Compound  Space group  System  Method  Remark  Result
AuLi2H5  I4mm  -  TASK  -  hole mass (harmonic mean over directions) 0.508 m_e
ScTlF6  R-3  at 15 GPa  DFT (LDA)  doubtful: it relaxed to a cell whose proportions differ from the given one's by over 8%; without LO-TO splitting  highest zone-center phonon 610 cm⁻¹